DFT results

We ran PBEsol on tantalum at the molybdenum position (site 1 of 2) in ordered Sr0.5Ca0.5MoO4 (I-4m2, No. 119) (site fraction 1/8) and found that its net spin magnetisation per cell is 1 μB and its maximum spin magnetic moment on a single atom is 0.190 μB.